Calculated properties

## ordered Al<sub>0.4</sub>Ga<sub>0.6</sub>N (Imm2, No. 44)
DFT (PBEsol) results
transverse speed of sound in a polycrystal: 4.696 km/s
elastic Debye temperature: 698.6 K

## ordered GeTe<sub>0.5</sub>Se<sub>0.5</sub> (Pm, No. 6)
PET-OMAD-S (machine-learned potential) results
transverse speed of sound in a polycrystal: 1.993 km/s
elastic Debye temperature: 226.7 K

## AlGaNP (P222<sub>1</sub>, No. 17)
DFT (PBEsol) results
transverse speed of sound in a polycrystal: 4.018 km/s
elastic Debye temperature: 539.4 K

## Ag<sub>2</sub>BaSiS<sub>4</sub> (I222, No. 23)
DFT (PBEsol) results
transverse speed of sound in a polycrystal: 1.987 km/s
elastic Debye temperature: 236.1 K